Simulation summary

- magnesium zinc oxide MgZn7O8 (Pm, No. 6), +1.6% uniaxial strain along [010]: PET-OMat-S (machine-learned potential) E_strained − E_unstrained 1.208 meV atom⁻¹, uniaxial stress (tension positive) 1.930 GPa